Calculated properties

HSE06 on r2SCAN geometries run on amorphous oxide of In and Zn in the atomic ratio 2:1, In atom (with a share of the trapped electrons; neighbours O at 2.14, 2.15, 2.15 and 2.21 Å; nearest metal In at 2.73 Å; 2.3 Å from the defect) at an O vacancy holding one H (charge -1; as H on metal; the missing O was bonded to 3 In; nearest metals In at 1.7 Å, In at 2.3 Å, In at 2.5 Å, In at 3.0 Å and In at 3.0 Å) (remark: such values missed their lab check, which had only other elements; a learned potential made the glass; the structure isn't a minimum in HSE06; it may ionize in a larger cell; metals trap two of the electrons, and in HSE06 such forms are almost never as stable as charge +1) finished: C_Q (e²qQ/h) of ¹¹⁵In = -247 MHz, EFG asymmetry parameter η = 0.37
r2SCAN meta-GGA run on amorphous In2O3, In atom (bonded to 6 O; to 7 O without the defect; 2.32 Å from the defect) at an O vacancy (charge +2; the missing O was bonded to 4 In; nearest metals In at 2.1 Å, In at 2.3 Å, In at 2.6 Å, In at 2.7 Å and In at 3.3 Å) (remark: such values missed their lab check, which had only other elements; a learned potential made the glass) finished: C_Q (e²qQ/h) of ¹¹⁵In = 124 MHz, EFG asymmetry parameter η = 0.42
LAK on r2SCAN geometries run on amorphous In-Ga-Zn oxide (In:Ga:Zn = 4:1:1), In atom (bonded to 6 O; 2.97 Å from the defect) (the higher in coupling of 2 such) at interstitial H (charge -1; as a hydroxyl; nearest metals Zn at 2.4 Å, In at 2.5 Å, Zn at 2.7 Å, In at 2.8 Å and In at 3.0 Å) (remark: such values missed their lab check, which had only other elements; a learned potential made the glass; it may ionize in a larger cell; metals trap two of the electrons, and in HSE06 such forms are almost never as stable as charge +1) finished: C_Q (e²qQ/h) of ¹¹⁵In = 185 MHz
HSE06 on r2SCAN geometries run on amorphous oxide of In and Zn in the atomic ratio 1:5, In atom (bonded to 4 O; to 5 O without the defect; 2.40 Å from the defect) at an O vacancy holding one H (charge +1; as H on metal; the missing O was bonded to 1 In and 3 Zn; nearest metals Zn at 2.1 Å, Zn at 2.2 Å, Zn at 2.4 Å, In at 2.4 Å and Zn at 3.1 Å) (remark: such values missed their lab check, which had only other elements; a learned potential made the glass) finished: C_Q (e²qQ/h) of ¹¹⁵In = -157 MHz
LAK on r2SCAN geometries run on amorphous In-Ga oxide (In:Ga = 1:1), In atom (bonded to 5 O; to 6 O without the defect; 2.63 Å from the defect) at an O vacancy (charge 0; the missing O was bonded to 3 In and 1 Ga; nearest metals Ga at 1.6 Å, In at 2.1 Å, In at 2.6 Å, In at 2.6 Å and Ga at 3.6 Å) (remark: such values missed their lab check, which had only other elements; a learned potential made the glass) finished: C_Q (e²qQ/h) of ¹¹⁵In = -466 MHz
HSE06 on r2SCAN geometries run on amorphous oxide of In and Ga in the atomic ratio 1:2, In atom (bonded to 5 O at 2.12 to 2.21 Å), pristine, quenched model 8 (remark: such values missed their lab check, which had only other elements; a learned potential made the glass) finished: C_Q (e²qQ/h) of ¹¹⁵In = -181 MHz
HSE06 on r2SCAN geometries run on amorphous oxide of In and Ga in the atomic ratio 2:1, In atom (bonded to 6 O at 2.08 to 2.45 Å), pristine, quenched model 7 (remark: such values missed their lab check, which had only other elements; a learned potential made the glass) finished: C_Q (e²qQ/h) of ¹¹⁵In = 181 MHz
r2SCAN meta-GGA run on amorphous multicomponent oxide with In, Ga and Zn cations in a mole ratio of 3:2:1, In atom (bonded to 6 O at 2.09 to 2.36 Å) (the lower in coupling of 2 such), pristine, quenched model 5 (remark: such values missed their lab check, which had only other elements; a learned potential made the glass) finished: C_Q (e²qQ/h) of ¹¹⁵In = -248 MHz, EFG asymmetry parameter η = 0.19
HSE06 on r2SCAN geometries run on amorphous In-Zn oxide (In:Zn = 5:1), In atom (bonded to 6 O at 2.11 to 2.40 Å), defect-free, quenched sample 5 (remark: such values missed their lab check, which had only other elements; a learned potential made the glass) finished: C_Q (e²qQ/h) of ¹¹⁵In = 230 MHz
r2SCAN meta-GGA run on amorphous multicomponent oxide with In, Ga and Zn cations in a mole ratio of 10:1:1, In atom (bonded to 6 O; to 5 O without the defect; 2.54 Å from the defect) at interstitial H (charge +1; as a hydroxyl; nearest metals In at 2.5 Å, In at 2.6 Å, In at 2.6 Å, In at 2.8 Å and In at 3.1 Å) (remark: such values missed their lab check, which had only other elements; a learned potential made the glass; includes a lasting rearrangement of the glass; the sign means little, as η is near 1) finished: C_Q (e²qQ/h) of ¹¹⁵In = 139 MHz, EFG asymmetry parameter η = 0.98
LAK on r2SCAN geometries run on amorphous In-Zn oxide (In:Zn = 1:2), In atom (bonded to 5 O; to 6 O without the defect; 3.31 Å from the defect) at an O vacancy (charge +2; the missing O was bonded to 4 Zn; nearest metals Zn at 2.0 Å, Zn at 2.4 Å, Zn at 2.8 Å, Zn at 2.8 Å and Zn at 3.1 Å) (remark: such values missed their lab check, which had only other elements; a learned potential made the glass; includes a lasting rearrangement of the glass; the sign means little, as η is near 1) finished: C_Q (e²qQ/h) of ¹¹⁵In = -231 MHz
HSE06 on r2SCAN geometries run on amorphous multicomponent oxide with In, Ga and Zn cations in a mole ratio of 1:4:1, In atom (bonded to 5 O; 2.68 Å from the defect) at interstitial H (charge +1; as a hydroxyl; nearest metals Zn at 2.4 Å, In at 2.7 Å, In at 2.8 Å, Zn at 2.9 Å and Ga at 3.2 Å) (remark: such values missed their lab check, which had only other elements; a learned potential made the glass) finished: C_Q (e²qQ/h) of ¹¹⁵In = 293 MHz
LAK on r2SCAN geometries run on amorphous multicomponent oxide with In, Ga and Zn cations in a mole ratio of 4:2:3, In atom (with a share of the trapped electrons; neighbours O at 2.13, 2.23, 2.25 and 2.27 Å; nearest metal Zn at 2.78 Å; 1.54 Å from the defect) at an O vacancy with one H 2.2 Å away (charge -1; as H on metal; the missing O was bonded to 2 In and 2 Ga; the metals nearest to the vacant site are In at 1.5 Å, Zn at 1.7 Å, In at 2.3 Å, Ga at 2.8 Å and Ga at 3.7 Å) (remark: such values missed their lab check, which had only other elements; a learned potential made the glass; metals trap two of the electrons, and in HSE06 such forms are almost never as stable as charge +1) finished: C_Q (e²qQ/h) of ¹¹⁵In = 247 MHz, EFG asymmetry parameter η = 0.07
HSE06 on r2SCAN geometries run on amorphous oxide of In and Zn in the atomic ratio 1:3, In atom (bonded to 4 O at 2.04 to 2.08 Å), pristine, quenched model 7 (remark: such values missed their lab check, which had only other elements; a learned potential made the glass) finished: C_Q (e²qQ/h) of ¹¹⁵In = -195 MHz
HSE06 on r2SCAN geometries run on amorphous multicomponent oxide with In, Ga and Zn cations in a mole ratio of 2:3:1, In atom (bonded to 5 O; 3.11 Å from the defect) at interstitial H (charge +1; as a hydroxyl; nearest metals Ga at 2.3 Å, Ga at 2.6 Å, In at 2.6 Å, In at 3.0 Å and Ga at 3.0 Å) (remark: such values missed their lab check, which had only other elements; a learned potential made the glass) finished: C_Q (e²qQ/h) of ¹¹⁵In = 176 MHz
LAK on r2SCAN geometries run on amorphous oxide of In and Ga in the atomic ratio 3:1, In atom (bonded to 6 O; to 5 O without the defect; 3.92 Å from the defect) at an O vacancy holding two H (charge +2; as one H on metal and a hydroxyl; the missing O was bonded to 4 In; nearest metals In at 2.2 Å, In at 2.2 Å, In at 2.2 Å, In at 2.7 Å and In at 3.8 Å) (remark: such values missed their lab check, which had only other elements; a learned potential made the glass; the sign means little, as η is near 1) finished: C_Q (e²qQ/h) of ¹¹⁵In = -297 MHz